Formula, Symmetry, Functional, Magnetic moment per atom [Bohr magnetons per atom]
Y2ZnB2, Cmmm, r2SCAN, 0.11
GdYO2, R-3m, r2SCAN, 0.00
K3Pt2O6, R-3, r2SCAN, 0.09
CuMg6CoO8, P4/mmm, r²SCAN+U, 0.06
TaNb14Fe, P4/mmm, r2SCAN, 0.06
HfVSe4, C2/m, r²SCAN+rVV10, 0.19
Sr2ZnFeO6, Fm-3m, r²SCAN+U, 0.40
RbPuO3(SeO3), P1, r²SCAN+U, 0.11
CsNpGe2Br8, R-3, r²SCAN+rVV10, 0.33
La2Ni3PtGe4, P-4m2, r2SCAN, 0.09
Y2Mn2Zn15, R-3m, r2SCAN, 0.00
K2VF5, Immm, r²SCAN+U, 0.00
MnNb4Te8, P63/mmc, r²SCAN+rVV10, 0.00
V6FeSi, Pm-3, r2SCAN, 0.00
KTl2WF6, P21/c, r²SCAN+U, 0.30
Y5Co2Zn, I4/mcm, r2SCAN, 0.00
PbBi2NpO8, Cmmm, r2SCAN, 0.05
Ca2ZnPuO6, P21/c, r²SCAN+U, 0.00
Nb5Fe4P4, I4/m, r2SCAN, 0.00
Ni21Si2B6, Fm-3m, r2SCAN, 0.04
K2Co2PtO6, C2/m, r²SCAN+U, 0.00
HfNbNi14, P4/mmm, r2SCAN, 0.35
V3Pd12Al, P4/mmm, r2SCAN, 0.00
Gd3BiO4Br4, Amm2, r²SCAN+rVV10, 0.00